Au4AgPd3 (C2/m, #12) was studied in DFT-r2SCAN, where its L* (CIELAB colour) equals 81, its CIELAB red-green coordinate a* equals 1, its b* equals 4 and its chroma C* equals 4.

Within r2SCAN+rVV10, Sn4BaTe5 (Immm, #71) is found to have an E(VB) − E(VB−1) of 0.53 eV.

Nd3GaO6 (Cmc21) was studied in DFT-r2SCAN, where its oxygen 2p occupation number per atom equals 4.9 and its oxygen 2p band centre (filled states only, valence band top at zero) equals -1.52 eV.

Ir6RhW5 (Immm, #71) was studied in DFT-r2SCAN, where its interband part of Im ε(ω) at a photon energy of 3 eV equals 27 and its interband part of Im ε(ω) at a photon energy of 5 eV equals 13.

SnNb4C2P (P-6m2, #187) was studied in DFT-r2SCAN, where its average interband ε₂ between 800 and 2500 nm equals 37.

Within r2SCAN + spin-orbit coupling, PaKN2 (R-3m, #166) is found to have an electronic band gap at the r2SCAN+SOC level of 1.80 eV.

Within DFT-r2SCAN, RbFr3F4 (Cmmm, #65) is found to have an n-type DOS effective mass of 0.36 mₑ, an effective conduction band density of states (300 K) of 5.5e+18 cm⁻³, a splitting between the lowest and second-lowest conduction bands of 0.85 eV, a hole effective mass of 2.0 mₑ, a m_h* (DOS) of 7.5 mₑ and a N_v at 300 K of 5.1e+20 cm⁻³.

Within r2SCAN shifted to the HSE06 gap, CuTiF6 (P-1) is found to have a refractive index at 589 nm nearly normal to the bc plane of 1.56, a refractive index at 589 nm at 13° to the c axis of 1.58 and a refractive index at 589 nm in a direction 39° from the b axis of 1.61.

LaIr2Zn4 (P42/mnm) was studied in DFT-r2SCAN, where its interband part of Im ε(ω) at a photon energy of 0.5 eV equals 31, its interband part of Im ε(ω) at a photon energy of 0.75 eV equals 40, its interband part of Im ε(ω) at a photon energy of 1 eV equals 33, its interband part of Im ε(ω) at a photon energy of 1.25 eV equals 33, its interband part of Im ε(ω) at a photon energy of 1.5 eV equals 30 and its interband part of Im ε(ω) at a photon energy of 2 eV equals 25.

Cr3TaS8 (R-3m) was studied in DFT-r2SCAN, where its saturation magnetization equals 0.36 T and its P(E_F) equals 84 %.

Within r2SCAN+rVV10, NbCs2Cl5F (I4mm, #107) is found to have an energy above hull (E_hull) of 2 meV/atom, a cohesive energy (E_coh) of 4.02 eV per atom and a crystal density of 3.50 g/cm³.

Al5La4Ba (P4/mmm, #123) was studied in DFT-r2SCAN, where its spectral width of the hyperbolic regime equals 0.00 eV and its average interband ε₂ between 800 and 2500 nm equals 34.

C12H9CoO4 (C2/c) was studied in r2SCAN+rVV10, where its oxygen 2p occupation number per atom equals 4.7 and its oxygen 2p band centre (filled states only, valence band top at zero) equals -2.68 eV.

Within DFT-r2SCAN, W2Ti (I4/mmm, #139) is found to have a free-carrier plasma energy without interband screening of 6.11 eV, a minimum unscreened plasma energy over polarizations of 4.37 eV, a ħω of the lowest plasmon of 15.20 eV, an absorptance averaged over the solar spectrum in the opaque limit of 39 %, a luminous transmittance T_lum for a 10 nm thin film of 18 % and a spectral width of the hyperbolic regime of 0.00 eV.

Within r2SCAN + spin-orbit coupling, In3CdNa3Cl8 (R-3m, #166) is found to have a magnitude of the valence-band spin splitting of 0.00 meV, a valence-band linear Rashba/Dresselhaus spin-splitting coefficient of 0.00 eV Å, a SOC-induced conduction-band spin splitting of 0.00 meV and a coefficient α of the linear-in-k spin splitting in the conduction band of 0.00 eV Å.

Ga4RhSr (Cmcm, #63) was studied in DFT-r2SCAN, where its ε′(633 nm) equals -13 and its absorptive part ε_2 of the complex permittivity for 633 nm light equals 20.

Within DFT-r2SCAN, HfMgSc2P4 (P2/m, #10) is found to have a reflectance (λ = 450 nm) of 39 %, a reflectance (λ = 550 nm) of 44 %, a reflectance (λ = 633 nm) of 42 % and a reflectance (λ = 650 nm) of 42 %.

RhLiCs2Cl6 (P-3m1, #164) was studied in r2SCAN+rVV10, where its energy above hull (E_hull) equals 0.0 meV/atom, its cohesive energy (E_coh) equals 3.51 eV per atom and its crystal density equals 3.75 g/cm³.

Within DFT-r2SCAN, Sc2Zr2CBi2 (I4/mmm, #139) is found to have a L* (CIELAB colour) of 71, a CIELAB red-green coordinate a* of -5, a b* of 6 and a chroma C* of 8.

CoYSb (Pnma, #62) was studied in DFT-r2SCAN, where its local magnetic moment on Y equals -0.12 Bohr magnetons, its local magnetic moment on Co equals 1.33 Bohr magnetons and its local magnetic moment on Sb equals 0.04 Bohr magnetons.

Re2Tl3NBr10 (I4/mmm, #139) was studied in r2SCAN+rVV10, where its average electron effective mass equals 3.70 mₑ.

K2CeP2O8 (P21/c, #14) was studied in DFT-r2SCAN, where its potassium 3p occupation number per atom equals 6.0, its potassium 3p band centre (filled states only, valence band top at zero) equals -10.96 eV, its cerium 5d occupation number per atom equals 1.3, its cerium 5d band centre (filled states only, valence band top at zero) equals -3.30 eV, its cerium 4f occupation number per atom equals 0.8 and its cerium 4f band centre (filled states only, valence band top at zero) equals -1.23 eV.

Al4Zn2Sr3 (P-6m2, #187) was studied in DFT-r2SCAN, where its heat of formation equals -0.25 eV per atom.

Within DFT-r2SCAN, InPd6Sr2 (C2/m, #12) is found to have an ε′(633 nm) of -2.8 and an absorptive part ε_2 of the complex permittivity for 633 nm light of 16.